silicon monoselenide (Cmc2_1, #36) / an optimally tuned hybrid (PBE-based) / short-range HFX fraction αSR (tuned): 33.8 % / WF spread Ω for the orbital used to tune the hybrid: 2.26 Å²
Sc15HfW16N48 (P1, #1) / r2SCAN meta-GGA / bulk modulus: 195 GPa